1. bare Mo(110) surface, reaction Mo(PhEt)2 → C16H19Mo* + H* (by C-H scission; Mo(PhEt)2 = bis(ethylbenzene)molybdenum) at a full inhibitor layer of butanethiol (bound by BuSH → C4H9S* + ½ H2; 5.9 per nm²), less one molecule per cell,, surface cell area 1.54 nm²: r2SCAN+rVV10 (remark: not checked against measurements; a structure isn't fully relaxed) energy of the adsorbed products relative to the separated reactants 0.39 eV
2. defect-free In–O bond near the amorphous Al2O3/bixbyite In2O3(001) heterointerface, 0.3 Å into the amorphous Al2O3 from interface 1, total charge 0, reaction: In-O + H2 → In-H + H-O: DFT (r2SCAN) (remark: one path at one site in one model; the bonds that change differ from those named; the products have a lower arrangement; not checked against measurements) final-state energy on the reaction path, measured from the unreacted neutral site and isolated H2 0.63 eV
3. diamond cubic Si, He_i diffusion, path: the lowest for long-range travel, charge 0: hybrid DFT (HSE06) activation energy for migration 0.73 eV
4. Mg in place of one Si atom 4.9 Å below the Ni/Si-terminated NiSi(111) surface, axes b < a < c: BEEF-vdW on rescaled rev-vdW-DF2 geometries (remark: the same calculation in rev-vdW-DF2 missed its lab check on pure metals) formation energy of substitutional Mg on the Si site (referenced to the elemental solids) 0.56 eV
5. the gas-phase dissociative ionization e⁻ + Rh(CO)3 → Rh(CO)2 + CO⁺ + 2 e⁻: ωB97M-V//ωB97X-D3(BJ) (remark: not checked against measurements) thermochemical threshold at 0 K 15.47 eV
6. YNiGa in Pnma, No. 62, crystal structure from r2SCAN, cell edges b, a, c in order of increasing length: hybrid DFT (HSE06) ρλ along the a axis at constant λ 15.0 ×10⁻¹⁶ Ω m², product of bulk resistivity and electron mean free path for current along b, with constant mean free path 13.3 ×10⁻¹⁶ Ω m², c-axis ρ₀λ figure of merit in the constant-mean-free-path approximation 24.1 ×10⁻¹⁶ Ω m², resistivity-mean free path product ρλ in the constant-λ approximation (from the orientationally averaged conductivity) 16.4 ×10⁻¹⁶ Ω m²
7. Sc vacancy on the Al-terminated (111) surface of C15 Al2Sc, without reconstruction, thermodynamically most stable termination: DFT (PBEsol) (remark: not checked against measurements) E_f,eff (300 °C, stoichiometric bulk reference) 2.35 eV
8. the reaction AlHCl* → AlCl* + H* on Al/Ir-terminated IrAl(110): harmonic transition-state theory on rev-vdW-DF2 (remark: this method missed its lab check on barriers) log10 of the site-normalized backward rate constant in s⁻¹ at unit coverages, 300 °C 11.0
9. a parallel bilayer of SnSe2 on HfSe2 in AbC CaB stacking, sites lettered from the bottom, anions in capitals, strained to a common lattice: rev-vdW-DF2 (remark: not checked against measurements; sensitive to the choice of valence shells) relative energy with respect to AbC AbC stacking 84.47 meV per unit cell, interlayer spacing d (between the facing atomic planes) 3.662 Å
10. LaPt2Ge2 in P2_1/c, No. 14, crystal structure from r²SCAN, cell edges b, c, a in order of increasing length: PBEsol + Boltzmann transport with a constant mean free path (remark: the same calculation in r2SCAN missed its lab check; so anisotropic that a polycrystal's value can lie far from the mean) directionally averaged low-field Hall coefficient R_0 at T = 295 K 0.851 ×10⁻¹⁰ m³/C
11. the gas-phase dissociative ionization e⁻ + AlMe(NH2)2 → Al(NH2)2 + CH3⁺ + 2 e⁻: ωB97M-V//ωB97X-D3(BJ) (remark: not checked against measurements) thermochemical threshold at 0 K 13.50 eV
12. surface reaction CH3NHCCH2_ads → CH2CNHCH2_ads + H_ads on CoSi(100), Co/Si termination: rev-vdW-DF2 C-H bond length in the transition state (breaking bond) 1.62 Å, abs(ν_imag) at the TS, rigid slab 753 cm^-1, transition-state net Bader charge of the adsorbate -0.76 e, ZPVE correction to the forward barrier height -0.16 eV
13. amorphous mixed oxide of indium, gallium and zinc in the atomic proportions 2:1:1, O atom (bonded to 2 In, 1 Ga and 1 Zn; 3.46 Å from the defect) at an O vacancy holding one H (charge +1; as H on metal; the missing O was bonded to 3 In and 1 Zn; nearest metals In at 1.9 Å, In at 2.2 Å, In at 2.3 Å, Ga at 3.5 Å and Zn at 3.5 Å): DFT (r2SCAN) (remark: such values missed their lab check; a learned potential made the glass; includes a lasting rearrangement of the glass) ¹⁷O quadrupole coupling constant (C_Q) 1.45 MHz, EFG asymmetry parameter η 0.72
14. SO2 on trimethylsilylated α-cristobalite SiO2(101) (2.4 OSiMe3 and 2.4 OH per nm²), coverage 0.61 per nm², reacted: CH3SO2 (with CH3 from the surface, on Si): RPBE-D3//r2SCAN+rVV10 (remark: not checked against measurements; one of several forms of this termination; other products may be lower) reactive adsorption energy relative to the gas-phase molecule (negative = exothermic) -0.95 eV
15. gas-phase dissociative ionization e⁻ + ZrCp(NH2)3 → ZrCp(NH2)2⁺ + NH2 + 2 e⁻: PBE0-D3(BJ)//ωB97X-D3(BJ) (remark: not checked against measurements) thermochemical threshold at 0 K 9.46 eV
16. gas-phase reaction ZrCp2Cl2 + H2O → ZrCp2Cl(OH) + HCl: r2SCAN-D4//PBE0-D3(BJ) (remark: not checked against measurements; the saddle lies below the separated products; the barrier from the reactants' complex may be much higher) single-step enthalpy of the transition state relative to separated reactants at 298 K 17.8 kJ mol⁻¹
17. hydroxylated (-111) surface of monoclinic ZrO2, with 4.5 bridging OH groups per nm², reaction O-H* + Zr(NMe2)4 → O-Zr(NMe2)3* + HNMe2 (Zr(NMe2)4 = tetrakis(dimethylamido)zirconium), 1.33 nm² periodic slab, gas held at 10 Pa: transition-state theory on rev-vdW-DF2//r2SCAN+rVV10 (remark: this method missed its lab check on sticking probabilities; a lower path may exist; includes a rearrangement of the surface) log10(r_net / s⁻¹) per site at 150 °C, competing reactions neglected 4.2, log10(r_net / s⁻¹) per site at 250 °C, competing reactions neglected 4.1, log10(r_net / s⁻¹) per site at 350 °C, competing reactions neglected 4.1, log10(r_net / s⁻¹) per site at 450 °C, competing reactions neglected 4.1
18. gaseous InHF, name: fluorohydridoindium: ωB97X-D3(BJ) zero-point energy 0.160 eV
19. Si vacancy near the interface of SiO2 on 4H-SiC(11-20), distance to interface 2: 2.2 Å, within 4H-SiC, site coordination: 4 C: hybrid DFT (HSE06) (remark: one site in one model; the defect moves or rebonds away from this site; this method missed its lab check) isotropic C-13 hyperfine coupling of the atom with the largest spin density, charge state +1 116.0 MHz
20. otherwise chlorine-terminated Si(001) 2x1 surface with rebonded SB-type steps, reaction H* + H* → H2(g) (recombinative desorption) at two neighbouring rebonded atoms at a step's foot (Ge-H and Ge-H), 4.73 nm² supercell: r2SCAN+rVV10 d(H–H) at the TS (bond formed) 0.79 Å, transition-state interatomic distance of the Ge–H bond broken in the reaction, smaller of two values 2.32 Å, TS bond length of the longer of the two Ge–H bonds that are cleaved 2.32 Å, lower bound on the TS imaginary frequency 244 cm^-1
21. reaction SnCl4(OH2)(g) + e⁻ → SnCl3(OH2)⁻(g, weakly bound fragment complex) + Cl(g): r2SCAN-D4//ωB97X-D3(BJ) (remark: not checked against measurements) thermochemical threshold at 0 K -0.62 eV
22. aqueous conversion of [Cu(CN)(H2O)3] (roughly tetrahedral, singlet, ligand bound by 1 C) to [Cu(CN)(H2O)] (linear, singlet, ligand bound by 1 C), balanced by liquid water; ligand, in any protonation state: cyanide: PBE0-D3(BJ)/SMD//B3LYP-D4 with no outer waters (remark: not checked against measurements) standard free energy change ΔG° at 25 °C -11.8 kJ mol⁻¹
23. gas-phase reaction Hf(OtBu)4 → Hf(OtBu)3 + OtBu: a collision-limit estimate on ωB97M(2)//PBE0-D3(BJ) (remark: not checked against measurements) log10 of the upper-bound first-order rate constant (s⁻¹) in the high-pressure limit at 200 °C -35.9, log10 of the upper-bound first-order rate constant (s⁻¹) in the high-pressure limit at 300 °C -26.1, log10 of the upper-bound first-order rate constant (s⁻¹) in the high-pressure limit at 400 °C -19.3
24. pristine α-Al2O3(0001), O atom (bonded to H and C) of intact adsorbed acetic acid, adsorption density 0.73 nm⁻²: r2SCAN on r2SCAN+rVV10 geometries (remark: at best metastable, as a reacted form is lower; less sure, as electrons probably drifted into a level that the hole pulls down) Bader charge on O in the core-hole state, including the charge of the hole -0.71 e, increase in the adsorbate's Bader electron population with the core hole (an overestimate of the charge transfer) 0.25
25. the gas-phase reaction [BCl2(SH)]2 → 2 BCl2(SH): ωB97M(2)//PBE0-D3(BJ) (remark: not checked against measurements) ΔH_298K of dissociation -2.9 kJ mol⁻¹
26. 3C-SiC in F-43m, O on C's site, charge +1, 1 unpaired electron: DFT (PBEsol) diagonal element of the isotropic on-site force-constant matrix of O 6.6 eV/Å²
27. amorphous InGaZnO4 (cooled at 3 K/ps), O atom (bonded to 3 In and 1 Zn at 1.95 to 2.32 Å), defect-free, quenched sample 2: LAK on r2SCAN geometries (remark: such values missed their lab check; a learned potential made the glass) ¹⁷O quadrupole coupling constant (C_Q) 1.28 MHz
28. bond cleavage in isolated Rh(OH)3⁻ giving Rh(OH)2⁻ + OH: ωB97M-V//ωB97X-D3(BJ) (remark: not checked against measurements) dissociation energy (T = 0 K) 2.84 eV
29. ZnO(10-10) (wurtzite, clean surface), N atom (in C2H6N; bonded to 2 C, and to 2 Zn of the surface; one of 2 alike) of the adsorbed product of the step Hf(NMe2)3* → Hf(NMe2)2* + NMe2* (earlier: Hf(NMe2)4 dissociates at its bond to NMe2), adsorption density 0.75 nm⁻²: PBEsol ΔSCF on r2SCAN+rVV10 geometries (remark: its lab check passed, but had no case like this; the product may have lower forms) N 1s core-electron binding energy (CEBE) from the adsorbate-free substrate's vacuum level on a scale anchored to one measured line 403.71 eV
30. bare Cu(100) surface, MoOCl4 adsorbed, 1.01 nm² periodic slab, gas held at 10 Pa: transition-state theory on rev-vdW-DF2//r2SCAN+rVV10 (remark: this method missed its lab check on desorption; a structure isn't fully relaxed) lg θ_eq for molecular adsorption at 250 °C, with no reactions considered 0.0
31. homogeneous gas reaction Ga(CH3)3 + Cl → Ga(CH2)(CH3)2 + HCl (abstraction by Cl): r2SCAN-D4//ωB97X-D3(BJ) ΔH_r(T = 298 K) -30.4 kJ mol⁻¹
32. one K atom on free-standing monolayer h-BN with a single B vacancy, where it lands: r2SCAN+rVV10 q_Bader(K) 0.88 e, m_Hirshfeld(K) 0.01 μ_B, total spin magnetic moment 2 μ_B, shortest K-N distance 2.66 Å